Simulation summary

PBEsol run on WSSe, ultrathin sheet (remark: doubtful) finished: electron affinity = 4.00 eV
WC run on WMo3Se8 (tungsten molybdenum selenide) [Pmm2], tantalum-for-molybdenum substitution (site 1 of 3), 1-in-6 replacement (remark: doubtful: it includes the strain energy of another functional's geometry) finished: substitution energy = -0.33 eV
vdW-DF2 run on TaNbN2 [P-6m2], neutral B interstitial, 36-atom cell, from the pure elements (remark: doubtful: it includes the strain energy of another functional's geometry) finished: formation energy = 6.55 eV
PBEsol run on HgCd3SSe3 [R3m] finished: elastic constant C44 = 13.49 GPa, highest zone-centre vibration of the computed cell = 256.6 cm⁻¹, Poisson's ratio (Hill average) = 0.369, longitudinal speed of sound in a polycrystal = 3.492 km/s, transverse speed of sound in a polycrystal = 1.590 km/s, elastic Debye temperature = 177.0 K